Relaxed structures from a DFT study of these cases:
- a 2-atom In cluster on α-cristobalite SiO2(101) with 2.4 OSiMe3 and 2.4 OH per nm²
- a single In adatom on α-cristobalite SiO2(101) with 2.4 OSiMe3 and 2.4 OH per nm²
- a 3-atom In cluster on α-cristobalite SiO2(101) with 2.4 OSiMe3 and 2.4 OH per nm²
- a 4-atom In cluster on α-cristobalite SiO2(101) with 2.4 OSiMe3 and 2.4 OH per nm²
- a 5-atom In cluster on α-cristobalite SiO2(101) with 2.4 OSiMe3 and 2.4 OH per nm²
- a 6-atom In cluster on α-cristobalite SiO2(101) with 2.4 OSiMe3 and 2.4 OH per nm²

They can include metastable forms and reference structures, such as a clean host or a free molecule. Learned potentials proposed many of the starting structures, and made any amorphous part.

A slab (C12H48In6O64Si36), relaxed in r2SCAN+rVV10 with the first 40 atoms held:
166
Lattice="12.8567 0 0 -2.0524 12.6918 0 0 0 30.6" pbc="T T F"
H 7.08 2.814 2
H 3.353 5.987 2
H -0.375 9.16 2
H 8.755 12.333 2
H 1.73 0.184 2.474
H 10.859 3.357 2.474
H 7.132 6.53 2.474
H 3.405 9.703 2.474
O 5.86 1.102 3.332
O 2.133 4.275 3.332
O 11.262 7.448 3.332
O 7.535 10.621 3.332
Si 6.589 2.542 3.355
Si 2.862 5.715 3.355
Si -0.866 8.888 3.355
Si 8.264 12.061 3.355
Si 2.254 0.294 3.843
O 9.266 0.518 3.774
Si 11.383 3.467 3.843
O 5.539 3.691 3.774
Si 7.656 6.64 3.843
O 1.812 6.864 3.774
Si 3.929 9.813 3.843
O 10.942 10.037 3.774
O 0 2.816 3.898
O 9.129 5.989 3.898
O 5.402 9.162 3.898
O 1.675 12.335 3.898
Si 5.232 0.017 4.345
O 2.383 1.84 4.29
Si 1.505 3.19 4.345
O 11.512 5.013 4.29
Si 10.634 6.363 4.345
O 7.785 8.186 4.29
Si 6.907 9.536 4.345
O 4.058 11.358 4.29
O 7.806 2.577 4.414
O 4.078 5.75 4.414
O 0.351 8.923 4.414
O 9.48 12.096 4.414
Si 9.104 1.722 4.834
Si 5.378 4.893 4.845
Si 1.648 8.068 4.84
O 10.411 2.672 4.867
O 6.682 5.847 4.866
O 2.956 9.016 4.867
Si 10.778 11.235 4.857
O -0.774 12.191 4.866
O 5.268 0.63 5.838
O 10.676 7.011 5.825
O 6.928 10.163 5.841
O 1.524 3.798 5.851
O 8.891 1.118 6.309
O 5.19 4.295 6.331
O 1.43 7.473 6.321
O 10.596 10.642 6.351
O 9.634 5.073 7.214
Si 4.84 0.2 7.334
O 0.517 1.89 7.336
Si 10.26 6.562 7.318
O 5.865 8.244 7.255
Si 6.503 9.727 7.338
O 2.12 11.42 7.281
Si 1.139 3.381 7.365
O 11.119 0.578 7.646
Si 9.621 1.163 7.744
O 7.401 3.777 7.718
O 3.64 6.914 7.655
Si 5.89 4.336 7.787
Si 2.148 7.517 7.764
O -0.103 10.089 7.804
Si -1.613 10.663 7.837
O 3.744 1.241 7.896
O 9.144 7.567 7.909
O 0.035 4.39 7.982
O 5.403 10.741 7.951
O 6.131 0.265 8.298
Si 12.566 0.878 8.308
O 9.715 2.675 8.313
O 2.44 3.463 8.32
Si 8.901 4.068 8.251
O 11.551 6.615 8.281
Si 5.106 7.228 8.26
O 2.241 9.025 8.344
O 7.778 9.77 8.321
Si 1.398 10.408 8.323
O 5.941 5.849 8.368
O -1.541 12.175 8.42
O 8.75 0.25 8.737
Si 3.664 2.544 8.847
O 5.032 3.403 8.777
O 1.291 6.603 8.772
O 10.345 9.748 8.817
Si 5.327 12.09 8.847
Si -0.075 5.745 8.864
Si 8.992 8.861 8.876
O 12.444 1.468 9.818
O 8.944 4.666 9.756
O 5.035 7.824 9.768
O 1.448 10.979 9.839
H 12.058 2.343 9.933
H 4.624 8.684 9.899
H 8.423 5.45 9.954
H 0.928 11.754 10.075
O 3.432 2.069 10.365
O -0.308 5.393 10.414
O 8.686 8.366 10.367
O 5.138 11.743 10.404
H -0.124 8.498 10.535
H 7.744 2.189 10.617
H 11.038 8.097 10.832
H 6.041 1.832 10.913
H 3.833 5.127 11.001
H 6.744 6.047 11.14
H 9.911 0.348 11.301
C 7.043 1.76 11.339
C -0.821 8.074 11.264
H 6.325 9.878 11.286
H 0.963 3.722 11.362
H 5.246 4.219 11.546
H 2.146 6.902 11.648
Si 7.508 0 11.744
Si 3.24 2.846 11.824
C 4.199 4.439 11.767
Si -0.268 6.374 11.769
Si 7.971 8.085 11.837
C 7.435 6.307 11.948
H 0.922 2.083 11.991
H 8.253 5.586 11.977
C 1.418 3.054 12.094
H -0.821 8.746 12.127
C 6.478 9.166 12.097
C 7.276 12.659 12.144
H 7.082 2.391 12.232
H 5.575 8.558 12.179
C 1.463 6.556 12.428
H 7.647 11.663 12.388
H 10.465 5.444 12.631
H 4.161 4.962 12.726
H 3.361 11.94 12.765
H 1.87 5.642 12.857
H 6.873 6.186 12.879
In -1.64 12.114 12.913
H 9.536 0.613 13.003
C 11.486 5.532 13.008
H 6.588 9.732 13.023
H 3.439 0.763 13.109
H 4.98 1.632 13.15
H 1.201 3.44 13.094
H 9.569 9.5 13.066
C 4.402 11.973 13.099
C 3.9 1.758 13.176
H 11.852 4.521 13.202
H 1.455 7.316 13.217
H 10.076 7.817 13.167
C 9.208 8.472 13.167
H 4.705 10.951 13.33
In 0.698 10.741 13.884
H 11.456 6.066 13.96
H 4.446 12.558 14.021
H 3.633 2.194 14.144
H 8.73 8.399 14.148
In 9.985 11.678 15.529
In 0.576 1.486 15.574
In 2.992 0.185 16.427
In -0.501 10.34 16.476

A slab (C12H48In6O64Si36), relaxed in r2SCAN+rVV10 with the first 40 atoms held:
166
Lattice="12.8567 0 0 -2.0524 12.6918 0 0 0 30.6" pbc="T T F"
H 7.08 2.814 2
H 3.353 5.987 2
H -0.375 9.16 2
H 8.755 12.333 2
H 1.73 0.184 2.474
H 10.859 3.357 2.474
H 7.132 6.53 2.474
H 3.405 9.703 2.474
O 5.86 1.102 3.332
O 2.133 4.275 3.332
O 11.262 7.448 3.332
O 7.535 10.621 3.332
Si 6.589 2.542 3.355
Si 2.862 5.715 3.355
Si -0.866 8.888 3.355
Si 8.264 12.061 3.355
Si 2.254 0.294 3.843
O 9.266 0.518 3.774
Si 11.383 3.467 3.843
O 5.539 3.691 3.774
Si 7.656 6.64 3.843
O 1.812 6.864 3.774
Si 3.929 9.813 3.843
O 10.942 10.037 3.774
O 0 2.816 3.898
O 9.129 5.989 3.898
O 5.402 9.162 3.898
O 1.675 12.335 3.898
Si 5.232 0.017 4.345
O 2.383 1.84 4.29
Si 1.505 3.19 4.345
O 11.512 5.013 4.29
Si 10.634 6.363 4.345
O 7.785 8.186 4.29
Si 6.907 9.536 4.345
O 4.058 11.358 4.29
O 7.806 2.577 4.414
O 4.078 5.75 4.414
O 0.351 8.923 4.414
O 9.48 12.096 4.414
Si 9.104 1.722 4.836
Si 5.376 4.892 4.847
Si 1.649 8.069 4.839
O 10.41 2.671 4.867
O 6.681 5.845 4.867
O 2.957 9.016 4.866
Si 10.778 11.235 4.854
O -0.774 12.191 4.866
O 5.282 0.636 5.836
O 10.672 7.003 5.827
O 6.939 10.149 5.847
O 1.518 3.803 5.851
O 8.885 1.119 6.311
O 5.18 4.291 6.332
O 1.431 7.485 6.323
O 10.59 10.641 6.345
O 9.623 5.068 7.228
O 2.142 11.398 7.237
Si 4.849 0.182 7.322
O 0.5 1.885 7.306
Si 10.257 6.554 7.32
O 5.896 8.221 7.273
Si 6.522 9.709 7.345
Si 1.131 3.371 7.363
O 11.106 0.574 7.65
Si 9.609 1.159 7.75
O 7.386 3.764 7.713
O 3.646 6.935 7.653
Si 5.873 4.316 7.792
Si 2.149 7.521 7.766
O -0.096 10.099 7.776
Si -1.607 10.668 7.825
O 3.738 1.203 7.893
O 9.148 7.566 7.91
O 5.41 10.72 7.944
O 0.031 4.37 8.006
O 6.127 0.235 8.306
Si 12.56 0.879 8.295
O 9.695 2.669 8.327
O 2.432 3.429 8.319
Si 8.88 4.062 8.258
O 11.554 6.606 8.273
Si 5.112 7.218 8.273
O 7.791 9.765 8.336
Si 1.402 10.417 8.299
O 5.92 5.824 8.386
O 2.219 9.022 8.373
O -1.541 12.179 8.405
O 8.74 0.24 8.741
Si 3.652 2.506 8.846
O 5.019 3.368 8.776
O 1.299 6.583 8.755
O 10.365 9.746 8.808
Si 5.329 12.062 8.846
Si -0.075 5.74 8.866
Si 9.015 8.859 8.88
O 12.455 1.48 9.799
O 8.901 4.654 9.766
O 5.038 7.809 9.781
O 1.437 11.054 9.791
H 12.073 2.355 9.913
H 8.437 5.477 9.947
H 4.646 8.677 9.918
H 1.066 11.933 9.921
O 3.409 2.003 10.354
O -0.311 5.44 10.429
O 8.743 8.358 10.374
H 0.019 8.553 10.406
O 5.148 11.691 10.4
H 7.729 2.146 10.69
H 6.027 1.749 10.944
H 11.202 8.243 10.865
H 3.977 4.957 11.087
C -0.624 8.19 11.212
H 9.917 0.263 11.324
H 2.325 6.806 11.335
H 6.377 9.836 11.334
C 7.023 1.685 11.387
H 0.978 3.685 11.4
H 6.963 6.014 11.491
H 5.316 3.987 11.702
Si -0.102 6.481 11.725
Si 5.458 12.616 11.755
Si 3.222 2.704 11.855
C 4.268 4.249 11.867
Si 8.129 8.155 11.9
H -0.512 8.889 12.044
H 0.874 2.05 12.054
C 1.411 2.999 12.128
H 8.614 5.683 12.072
H 5.686 8.429 12.146
C 6.543 9.103 12.124
C 7.756 6.35 12.167
C 1.694 6.577 12.198
C 7.274 12.595 12.171
H 7.032 2.291 12.297
H 7.645 11.608 12.446
H 2.064 5.657 12.65
H 4.201 4.781 12.822
H 3.377 11.8 12.814
H 10.685 5.735 12.872
H 1.831 7.383 12.926
H 9.665 9.808 12.917
H 3.342 0.517 13.001
H 9.517 0.577 13.011
C 3.799 1.5 13.147
H 1.238 3.406 13.129
C 11.747 5.774 13.119
C 9.377 8.776 13.133
H 6.571 9.633 13.079
C 4.426 11.863 13.11
H 4.881 1.376 13.152
H 7.363 6.235 13.184
H 10.284 8.174 13.163
H 12.073 4.754 13.338
H 4.767 10.85 13.335
H -0.995 6.367 14.03
H 4.491 12.46 14.025
H 3.499 1.858 14.136
H 8.927 8.755 14.131
In 5.337 4.631 15.754
In 2.519 5.344 15.817
In 5.717 7.451 15.902
In 2.951 8.112 15.951
In 6.147 10.17 16.451
In 3.323 10.897 16.483

A slab (C12H48In6O64Si36), relaxed in r2SCAN+rVV10 with the first 40 atoms held:
166
Lattice="12.8567 0 0 -2.0524 12.6918 0 0 0 30.6" pbc="T T F"
H 7.08 2.814 2
H 3.353 5.987 2
H -0.375 9.16 2
H 8.755 12.333 2
H 1.73 0.184 2.474
H 10.859 3.357 2.474
H 7.132 6.53 2.474
H 3.405 9.703 2.474
O 5.86 1.102 3.332
O 2.133 4.275 3.332
O 11.262 7.448 3.332
O 7.535 10.621 3.332
Si 6.589 2.542 3.355
Si 2.862 5.715 3.355
Si -0.866 8.888 3.355
Si 8.264 12.061 3.355
Si 2.254 0.294 3.843
O 9.266 0.518 3.774
Si 11.383 3.467 3.843
O 5.539 3.691 3.774
Si 7.656 6.64 3.843
O 1.812 6.864 3.774
Si 3.929 9.813 3.843
O 10.942 10.037 3.774
O 0 2.816 3.898
O 9.129 5.989 3.898
O 5.402 9.162 3.898
O 1.675 12.335 3.898
Si 5.232 0.017 4.345
O 2.383 1.84 4.29
Si 1.505 3.19 4.345
O 11.512 5.013 4.29
Si 10.634 6.363 4.345
O 7.785 8.186 4.29
Si 6.907 9.536 4.345
O 4.058 11.358 4.29
O 7.806 2.577 4.414
O 4.078 5.75 4.414
O 0.351 8.923 4.414
O 9.48 12.096 4.414
Si 9.105 1.723 4.833
Si 5.378 4.893 4.845
Si 1.647 8.067 4.841
O 10.411 2.672 4.867
O 6.681 5.847 4.866
O 2.956 9.015 4.867
Si 10.778 11.234 4.857
O -0.775 12.191 4.866
O 5.268 0.629 5.839
O 1.531 3.799 5.849
O 10.679 7.011 5.826
O 6.921 10.164 5.842
O 8.889 1.12 6.307
O 5.195 4.294 6.332
O 1.425 7.468 6.32
O 10.597 10.64 6.351
O 9.633 5.073 7.204
Si 4.842 0.204 7.337
O 0.527 1.888 7.332
Si 10.26 6.561 7.318
O 5.853 8.25 7.253
Si 6.497 9.73 7.34
O 2.12 11.426 7.288
Si 1.144 3.381 7.362
O 11.124 0.582 7.631
Si 9.626 1.166 7.738
O 7.402 3.781 7.73
O 3.634 6.903 7.654
Si 5.891 4.339 7.79
Si 2.144 7.512 7.763
O -0.103 10.09 7.809
Si -1.614 10.662 7.838
O 3.748 1.249 7.896
O 9.143 7.565 7.909
O 0.036 4.392 7.966
O 5.403 10.744 7.967
Si 8.907 4.071 8.249
O 6.136 0.271 8.298
Si 12.568 0.88 8.301
O 9.722 2.678 8.308
O 2.44 3.468 8.322
O 11.546 6.609 8.288
Si 5.098 7.229 8.257
O 2.246 9.023 8.332
O 7.778 9.768 8.316
Si 1.401 10.404 8.323
O 5.942 5.856 8.364
O -1.544 12.174 8.421
O 8.759 0.253 8.732
O 5.031 3.41 8.783
O 1.284 6.608 8.777
O 10.344 9.745 8.818
Si 3.664 2.549 8.851
Si -0.076 5.738 8.862
Si 8.99 8.859 8.876
Si 5.332 12.101 8.853
O 12.436 1.473 9.808
O 8.968 4.675 9.751
O 5.022 7.827 9.764
O 1.458 10.962 9.843
H 12.061 2.353 9.918
H 4.597 8.681 9.892
H 8.43 5.445 9.957
H 0.902 11.7 10.113
O 3.427 2.074 10.367
O -0.304 5.355 10.406
O 8.679 8.368 10.368
O 5.149 11.782 10.417
H 7.814 2.24 10.598
H -0.165 8.459 10.651
H 10.989 8.025 10.83
H 6.112 1.886 10.909
H 3.709 5.138 10.97
H 6.679 6.059 11.002
H 9.979 0.405 11.234
H 6.298 9.876 11.23
C 7.119 1.813 11.326
C -0.897 7.997 11.321
H 0.909 3.66 11.413
H 5.162 4.296 11.518
Si 7.584 0.052 11.731
C 4.108 4.477 11.744
Si 3.217 2.847 11.824
Si -0.351 6.286 11.793
H 2.053 6.874 11.836
Si 7.914 8.063 11.808
H 8.117 5.559 11.94
C 7.319 6.299 11.855
H 0.929 1.995 11.969
C 1.389 2.978 12.116
C 6.464 9.201 12.068
C 7.363 12.685 12.075
H 7.166 2.446 12.217
H -0.965 8.629 12.212
H 5.548 8.626 12.217
H 7.731 11.676 12.264
H 10.357 5.285 12.49
C 1.338 6.465 12.555
H 4.056 5.012 12.695
H 6.693 6.188 12.745
H 3.467 12.046 12.841
C 11.351 5.38 12.934
H 1.744 5.537 12.95
In -1.532 12.033 12.855
H 9.65 0.598 12.957
H 6.627 9.809 12.96
H 3.496 0.792 13.141
H 5.024 1.684 13.097
H 1.162 3.311 13.132
H 11.727 4.369 13.11
H 9.53 9.362 13.144
C 4.519 12.069 13.138
C 3.944 1.796 13.171
H 9.958 7.654 13.193
C 9.121 8.349 13.188
H 1.265 7.175 13.386
H 4.81 11.048 13.389
In 0.898 10.627 13.468
H 11.252 5.872 13.903
H 4.601 12.679 14.041
H 3.717 2.242 14.143
H 8.602 8.257 14.147
In 10.313 11.358 15.501
In 0.912 1.163 15.672
In -0.104 9.942 16.09
In 1.32 12.474 16.235

A slab (C12H48In6O64Si36), relaxed in r2SCAN+rVV10 with the first 40 atoms held:
166
Lattice="12.8567 0 0 -2.0524 12.6918 0 0 0 30.6" pbc="T T F"
H 7.08 2.814 2
H 3.353 5.987 2
H -0.375 9.16 2
H 8.755 12.333 2
H 1.73 0.184 2.474
H 10.859 3.357 2.474
H 7.132 6.53 2.474
H 3.405 9.703 2.474
O 5.86 1.102 3.332
O 2.133 4.275 3.332
O 11.262 7.448 3.332
O 7.535 10.621 3.332
Si 6.589 2.542 3.355
Si 2.862 5.715 3.355
Si -0.866 8.888 3.355
Si 8.264 12.061 3.355
Si 2.254 0.294 3.843
O 9.266 0.518 3.774
Si 11.383 3.467 3.843
O 5.539 3.691 3.774
Si 7.656 6.64 3.843
O 1.812 6.864 3.774
Si 3.929 9.813 3.843
O 10.942 10.037 3.774
O 0 2.816 3.898
O 9.129 5.989 3.898
O 5.402 9.162 3.898
O 1.675 12.335 3.898
Si 5.232 0.017 4.345
O 2.383 1.84 4.29
Si 1.505 3.19 4.345
O 11.512 5.013 4.29
Si 10.634 6.363 4.345
O 7.785 8.186 4.29
Si 6.907 9.536 4.345
O 4.058 11.358 4.29
O 7.806 2.577 4.414
O 4.078 5.75 4.414
O 0.351 8.923 4.414
O 9.48 12.096 4.414
Si 9.105 1.723 4.833
Si 5.378 4.893 4.844
Si 1.647 8.067 4.84
O 10.411 2.672 4.866
O 6.682 5.847 4.866
O 2.956 9.015 4.866
Si 10.779 11.234 4.858
O -0.774 12.191 4.866
O 5.262 0.63 5.839
O 10.679 7.011 5.825
O 6.923 10.161 5.843
O 1.529 3.796 5.851
O 8.889 1.122 6.307
O 5.192 4.296 6.33
O 1.424 7.466 6.317
O 10.597 10.642 6.352
O 9.622 5.072 7.196
O 5.839 8.245 7.243
Si 4.825 0.199 7.333
O 0.507 1.889 7.328
Si 10.251 6.559 7.314
Si 6.487 9.724 7.336
O 2.099 11.423 7.271
Si 1.134 3.379 7.362
O 11.108 0.579 7.656
Si 9.611 1.167 7.745
O 7.393 3.78 7.737
O 3.624 6.898 7.665
Si 5.882 4.338 7.79
Si 2.136 7.512 7.762
O -0.118 10.086 7.83
Si -1.627 10.662 7.844
O 3.731 1.242 7.896
O 9.134 7.565 7.901
O 0.028 4.393 7.965
O 5.391 10.739 7.956
Si 8.899 4.074 8.248
O 6.113 0.259 8.3
Si 12.559 0.881 8.306
O 9.708 2.678 8.318
O 2.423 3.457 8.331
O 11.531 6.605 8.292
Si 5.091 7.229 8.257
O 2.24 9.024 8.326
O 7.756 9.757 8.326
Si 1.393 10.404 8.319
O 5.932 5.853 8.368
O -1.554 12.175 8.427
O 8.735 0.253 8.73
O 5.018 3.405 8.773
O 1.269 6.613 8.775
O 10.324 9.749 8.82
Si 5.314 12.092 8.847
Si 3.654 2.542 8.851
Si -0.087 5.738 8.861
Si 8.976 8.852 8.876
O 8.967 4.689 9.746
O 12.446 1.482 9.814
O 5.027 7.836 9.761
O 1.474 10.973 9.833
H 12.062 2.358 9.923
H 8.46 5.485 9.934
H 4.615 8.696 9.886
H 0.881 11.67 10.132
O 3.428 2.074 10.373
O -0.311 5.36 10.406
O 8.673 8.347 10.365
O 5.135 11.763 10.41
H 7.751 2.208 10.536
H -0.21 8.47 10.621
H 6.056 1.867 10.89
H 3.718 5.148 10.898
H 10.956 8.012 10.855
H 6.66 6.048 10.998
H 9.936 0.394 11.225
H 6.325 9.887 11.244
C 7.071 1.801 11.289
C -0.915 8.003 11.317
H 0.923 3.682 11.389
H 5.178 4.316 11.439
Si 7.543 0.049 11.72
C 4.13 4.506 11.681
H 2.064 6.918 11.737
Si 3.236 2.882 11.813
Si -0.33 6.304 11.787
C 7.301 6.285 11.85
Si 7.909 8.043 11.809
H 8.094 5.54 11.931
H 0.949 2.046 12.025
C 9.371 0.011 12.079
C 1.413 3.035 12.117
C 6.473 9.198 12.075
H 7.138 2.455 12.163
H -0.966 8.639 12.207
H 5.547 8.635 12.206
H 7.691 11.704 12.309
C 1.378 6.523 12.492
H 4.099 5.067 12.617
H 10.404 5.308 12.57
In -1.623 12.126 12.636
H 6.676 6.177 12.741
H 3.42 12.045 12.817
H 9.601 0.65 12.938
H 1.81 5.613 12.903
C 11.416 5.398 12.971
H 6.637 9.791 12.977
H 5.033 1.721 13.108
H 1.199 3.417 13.118
H 11.794 4.385 13.133
C 4.471 12.066 13.121
H 3.479 0.881 13.219
C 3.959 1.87 13.192
H 9.948 7.596 13.186
C 9.121 8.303 13.188
H 9.545 9.309 13.154
H 1.323 7.259 13.301
In 0.806 10.759 13.333
H 4.761 11.045 13.371
H 11.36 5.893 13.943
H 4.548 12.674 14.026
H 3.76 2.371 14.142
H 8.601 8.208 14.146
In 10.195 11.487 15.267
In 0.74 1.306 15.526
In -0.24 10.073 15.932
In 1.123 12.611 16.204

A slab (C12H48In6O64Si36), relaxed in PBEsol with the first 40 atoms held:
166
Lattice="12.8567 0 0 -2.0524 12.6918 0 0 0 30.6" pbc="T T F"
H 7.08 2.814 2
H 3.353 5.987 2
H -0.375 9.16 2
H 8.755 12.333 2
H 1.73 0.184 2.474
H 10.859 3.357 2.474
H 7.132 6.53 2.474
H 3.405 9.703 2.474
O 5.86 1.102 3.332
O 2.133 4.275 3.332
O 11.262 7.448 3.332
O 7.535 10.621 3.332
Si 6.589 2.542 3.355
Si 2.862 5.715 3.355
Si -0.866 8.888 3.355
Si 8.264 12.061 3.355
Si 2.254 0.294 3.843
O 9.266 0.518 3.774
Si 11.383 3.467 3.843
O 5.539 3.691 3.774
Si 7.656 6.64 3.843
O 1.812 6.864 3.774
Si 3.929 9.813 3.843
O 10.942 10.037 3.774
O 0 2.816 3.898
O 9.129 5.989 3.898
O 5.402 9.162 3.898
O 1.675 12.335 3.898
Si 5.232 0.017 4.345
O 2.383 1.84 4.29
Si 1.505 3.19 4.345
O 11.512 5.013 4.29
Si 10.634 6.363 4.345
O 7.785 8.186 4.29
Si 6.907 9.536 4.345
O 4.058 11.358 4.29
O 7.806 2.577 4.414
O 4.078 5.75 4.414
O 0.351 8.923 4.414
O 9.48 12.096 4.414
Si 9.105 1.72 4.85
Si 1.65 8.069 4.848
O 10.417 2.671 4.883
Si 5.379 4.89 4.861
O 6.688 5.845 4.882
O 2.964 9.015 4.882
Si 10.78 11.234 4.866
O -0.768 12.192 4.881
O 5.299 0.632 5.849
O 10.684 6.986 5.845
O 1.509 3.795 5.866
O 6.952 10.144 5.858
O 8.873 1.128 6.337
O 1.405 7.495 6.339
O 5.175 4.297 6.357
O 10.585 10.646 6.366
O 2.162 11.38 7.239
Si 4.875 0.167 7.342
O 0.509 1.87 7.342
O 9.656 5.041 7.274
Si 10.287 6.534 7.35
O 5.936 8.193 7.283
Si 1.141 3.361 7.391
Si 6.552 9.689 7.364
O 3.65 6.947 7.606
O 11.102 0.575 7.66
O 7.387 3.781 7.737
Si 9.598 1.155 7.784
Si 5.865 4.323 7.828
Si 2.151 7.527 7.775
O -0.088 10.106 7.784
O 3.756 1.183 7.923
O 9.164 7.537 7.945
Si -1.605 10.67 7.85
O 5.423 10.686 7.973
O 0.043 4.353 8.071
O 6.144 0.209 8.35
Si 12.548 0.878 8.337
O 2.457 3.425 8.335
Si 8.877 4.064 8.315
O 11.582 6.602 8.318
Si 5.097 7.228 8.286
Si 1.41 10.425 8.322
O 9.678 2.655 8.404
O 2.224 9.021 8.415
O 7.821 9.752 8.367
O 5.89 5.824 8.452
O -1.55 12.174 8.463
O 8.755 0.215 8.789
O 5.036 3.355 8.826
O 1.338 6.571 8.786
O 10.395 9.724 8.847
Si 3.664 2.489 8.885
Si -0.045 5.736 8.927
Si 9.04 8.835 8.921
Si 5.346 12.024 8.895
O 12.419 1.477 9.847
O 8.884 4.654 9.83
O 4.958 7.85 9.783
O 1.445 11.074 9.816
H 12.027 2.364 9.93
H 4.585 8.745 9.861
H 1.117 11.985 9.915
H 8.51 5.539 9.981
O 3.402 1.968 10.388
O 8.779 8.325 10.42
O 5.167 11.616 10.447
O -0.258 5.463 10.508
H 0.217 8.607 10.501
H 7.748 2.076 10.948
H 11.381 8.306 10.961
H 6.03 1.645 11.13
H 2.501 6.705 11.283
C -0.434 8.234 11.308
H 9.948 0.079 11.456
H 1.02 3.712 11.509
H 4.148 4.782 11.518
C 7.023 1.557 11.596
H 6.395 9.763 11.642
Si 0.07 6.511 11.793
H 5.821 8.109 11.943
Si 5.465 12.472 11.862
H 0.761 2.029 12.026
Si 3.171 2.513 11.956
H 7.375 5.87 11.956
Si 8.288 8.178 12.007
C 1.377 2.927 12.194
H 5.362 3.646 12.153
C 4.311 3.965 12.237
H 9.146 5.809 12.162
C 1.891 6.521 12.181
H -0.308 8.925 12.158
C 6.574 8.854 12.235
C 7.277 12.422 12.299
C 8.236 6.364 12.432
H 7.005 2.095 12.558
H 2.226 5.579 12.638
H 7.62 11.419 12.591
H 9.654 10.121 12.759
H 3.051 0.2 12.853
H 2.103 7.333 12.898
H 3.383 11.545 12.871
H 9.515 0.409 13.149
H 4.676 0.891 13.107
C 3.601 1.119 13.111
C 9.489 9.088 13.105
H 1.21 3.27 13.23
H 10.911 5.937 13.174
H 10.467 8.591 13.161
C 4.436 11.636 13.178
H 4.161 4.381 13.251
C -0.854 5.866 13.275
H 6.422 9.094 13.303
H 4.818 10.623 13.38
H -0.598 4.81 13.461
H 8.093 6.26 13.522
H 3.319 1.398 14.141
H 9.074 9.134 14.127
H 4.479 12.214 14.118
H -0.561 6.446 14.166
In 5.342 4.561 16.097
In 2.54 5.28 16.05
In 5.808 7.354 16.322
In 3.038 8.033 16.281
In 3.484 10.814 16.697
In 6.288 10.09 16.758
